Calculations on alpha-WCl6 (at 3 GPa) with HSE06+D3 yield a relative volume variation of -19.34 %.
With r2SCAN+rVV10, we obtain for HfS2 (#166) an average volume per atom of 24.6 Å^3/atom.
With PET-OMat-S (machine-learned potential), we obtain for LiNbCoAl (#131) an average volume per atom of 13.6 Å^3/atom.
With vdW-DF2, we obtain for Mn2NiZnC (P4/mmm) a N(E) within ~0.2 eV of E_F of 0.829 states/eV per atom, a spin polarization near the Fermi level of -53.61 % and a maximum local spin moment of 2.158 μB.
With HSE06 hybrid DFT, we obtain for Hf10PdPt (#12) (on the lattice of Ti10PdPt) a N(E) within ~0.4 eV of E_F of 0.606 states/eV per atom.
Calculations on Sc3CoPt2 (P4/mmm) (-1.5% biaxial strain in the (001) plane) with GGA-PBEsol yield a N(E) within ~0.2 eV of E_F of 0.559 states/eV per atom, a MCA energy (positive for easy-axis anisotropy) of -0.005 meV atom⁻¹, a magnetocrystalline anisotropy energy density (positive for an easy axis) of -0.047 MJ/m³, an orbital magnetic moment μ_L of the most magnetic species of 0.036 μB, an E_strain of 4.206 meV atom⁻¹ and a half-trace of the in-plane stress tensor (compression negative) of -2.345 GPa.
With r2SCAN+rVV10, we obtain for Ag8Pb (I4/mmm) an average volume per atom of 18.1 Å^3/atom.
Calculations on Ba2Sc2O5 (Pbam) with HSE06 hybrid DFT yield an average volume per atom of 15.6 Å^3/atom.
With r2SCAN meta-GGA, we obtain for KInO2 (#166) (on the lattice of AgInO2) an elastic stiffness c11 of 213.3 GPa, an elastic stiffness c12 of 89.07 GPa, an elastic stiffness c13 of 134.7 GPa, an elastic stiffness c33 of 435.9 GPa and an elastic stiffness c44 of -90.74 GPa.
Calculations on Hf3Pd2Al3 (#189) (-2% uniaxial strain along [1-100]) with PBEsol+DMFT yield a long-time d-shell moment in the paramagnet (maximum over sites) of 0.000 μB, a largest instantaneous d-shell moment m_inst of 0.845 μB and an effective mass enhancement of 1.005.
Calculations on CaPt2ZnSn (#129) with r2SCAN meta-GGA yield a N(E) within ~0.2 eV of E_F of 0.499 states/eV per atom, an elastic stiffness c11 of 111.1 GPa, an elastic stiffness c12 of 67.31 GPa, an elastic stiffness c13 of 104.4 GPa, an elastic stiffness c33 of 153.0 GPa and an elastic stiffness c44 of 30.16 GPa.
Calculations on CuZnAs (#186) with vdW-DF-cx yield a computed E_gap of 0.00 eV.